Formula	Symmetry	System	Functional	Remark	Result
CaYAlO4	I4mm	-	r²SCAN, for one domain at 0 K	-	magnitude of the longitudinal piezoelectric coefficient d33 along c 5.0 pC/N
Ca2BeGe2O7	P-421m	-	DFT (PBEsol)	without LO-TO splitting	top zone-centre optical mode 859 cm^-1
Pt2TeSe	R3m	-	r²SCAN+rVV10	-	magnetic moment per atom 0.00 μB per atom
O3-NaRhO2	R-3m	temperature: 300, grain: 20	r2SCAN meta-GGA	-	r2SCAN Boltzmann-transport lattice thermal conductivity κl along the best-conducting direction at 300 K 54.22 W/mK; average lattice thermal conductivity κL at 300 K without isotope scattering (Boltzmann transport equation, r2SCAN) 39.22 W/mK; four-phonon scattering fraction for heat-carrying modes at 300 K from the Boltzmann transport equation with r2SCAN 13 %; thermal-conductivity-weighted median phonon mean free path at 300 K from r2SCAN BTE calculations 72.2 nm
ThCoP	Pnma	-	r2SCAN meta-GGA	-	spin polarization P of the electric current (P < 0 for minority spin) 0.0 %; minimum directional plasma frequency 1.74 eV; maximum plasma frequency over all directions 3.54 eV; electron mean free path–resistivity product λρ_0 24.0 10⁻¹⁶ Ω m²; ρ × λ (best axis) 15.7 10⁻¹⁶ Ω m²; resistivity scaling figure of merit ρ0 × λ (worst axis) 39.3 10⁻¹⁶ Ω m²
Si4OCl4	P2/m	-	HSE06 hybrid DFT	-	calculated energy gap 2.09 eV
CoAlV2O8	P2	-	r2SCAN meta-GGA	-	mass density 4.84 g/cc; decomposition energy (negative if stable) 58 meV atom⁻¹; cohesive energy Ec 5.74 eV/atom
SrLuTcH6	P63mc	-	r2SCAN meta-GGA	-	E_f -0.58 eV/atom
TiNb8Ga	R3m	-	r2SCAN meta-GGA	-	E_f -0.08 eV/atom
NaTaOCl4	C2	-	derived from perturbation theory for the dielectric response (r²SCAN)	-	maximum principal refractive index n_max 1.95; largest principal component of the Born dynamical charge on tantalum 9.55 e
Sr2GeO4	Fddd	-	r2SCAN meta-GGA	-	r2SCAN electronic dielectric constant 3.05
Aurivillius-phase BaBi2Nb2O9	-	-	r²SCAN, averaged at 300 K	-	average effective mass of holes 2.73 mₑ